{"formula": "intermetallic MnCo5Al6", "sg": "#65", "xc": "DFT-PBEsol", "unit-cell edge length a [Å]": 3.991, "unit cell dimension b [Å]": 12.00, "unit cell dimension c [Å]": 5.721, "density [g/cc]": 6.201, "average nearest-neighbour interatomic distance [Å]": 2.442}